DFT results

Q: What does the free ion's multiplets give for TmMg5Tl3 (Amm2)?
A: The free f ion's effective moment at 300 K is 7.6 μB.

Q: What does r2SCAN give for LiBi(BO3)2 (R-3)?
A: The magnetic moment is 0.00 μB per atom.